- YNi4Ge (yttrium nickel germanide) [No. 65]: DFT-r2SCAN width of the hyperbolic region 0.00 eV, average imaginary part of the interband relative permittivity (800–2500 nm) 47
- AgMnIrO6 [P-31c]: DFT-r2SCAN main component Vzz of the EFG tensor at O -6.32 ×10²¹ V/m², asymmetry parameter η of the O EFG tensor 0.69, modulus of the oxygen nuclear quadrupole coupling e²Qq/h 3.91 MHz, highest ν_NQR(O) 1.09 MHz
- Ho2Re3Si5 (holmium rhenium silicide) [No. 128]: DFT-r2SCAN modulus of elasticity in shear 96.7 GPa, Young's modulus 246 GPa, Poisson ratio (ν) 0.27, D_calc 10.4 g/cm^3, K 177 GPa, Ranganathan–Ostoja-Starzewski anisotropy index 0.12
- intermetallic CaAuIn2 [No. 63]: DFT-r2SCAN width of the hyperbolic region 0.00 eV, average imaginary part of the interband relative permittivity (800–2500 nm) 31
- Li3InPu3S8 (lithium indium plutonium sulfide) [No. 166]: DFT-r2SCAN local magnetic moment on Pu 4.50 μ_B
- PuAlB4 (plutonium aluminum boride) [No. 55]: DFT-r2SCAN cell volume per atom 10.2 Å³ per atom
- Na4Ra3Sb4 (sodium radium antimonide) [No. 71]: r²SCAN+rVV10 shifted to the HSE06 gap refractive index for 589 nm light polarised parallel to the a-axis 3.26, refractive index at 589 nm for light polarized along b 3.68, refractive index along the c axis at 589 nm 3.42
- intermetallic SrCaSn [No. 62]: DFT-r2SCAN modulus of the calcium nuclear quadrupole coupling e²Qq/h 0.775 MHz, highest ν_NQR(Ca) 0.165 MHz, main component Vzz of the EFG tensor at Sn -2.16 ×10²¹ V/m², asymmetry parameter η of the Sn EFG tensor 0.97
- intermetallic Sr3Ni4Zn2 [No. 12]: DFT-r2SCAN heat of formation -0.12 eV/atom
- silver tetrabromoaluminate [No. 112]: r²SCAN+rVV10 average electron effective mass 0.35 m₀
- intermetallic Ni3Pd [No. 25]: DFT-r2SCAN D_calc 9.88 g/cm^3
- intermetallic WCrPt14 [No. 123]: DFT-r2SCAN calculated Eg 0.00 eV
- intermetallic Sr3Ga2 [No. 15]: DFT-r2SCAN Drude plasma energy ħΩ_p 2.15 eV, root-mean-square Fermi velocity 2.96 ×10⁵ m/s, ρλ 34.5 ×10⁻¹⁶ Ω m², min. plasma freq. 2.01 eV, plasma frequency along the direction where it is highest 2.27 eV, resistivity–mean free path product along the best axis 32.0 ×10⁻¹⁶ Ω m²
- TlSH [Cmcm]: DFT-r2SCAN average electron effective mass 0.32 m₀
- SrAg3F12 (strontium silver fluoride) [No. 167]: DFT-r2SCAN cell volume per atom 13.6 Å³ per atom
- Ca4PdGa3 [Pmm2]: DFT-r2SCAN partial DOS of Ca 3d states at EF per eV and Ca atom 0.33, partial DOS of Pd 4d states at EF per eV and Pd atom 0.15, partial DOS of Ga 4s states at EF per eV and Ga atom 0.028, partial DOS of Ga 4p states at EF per eV and Ga atom 0.66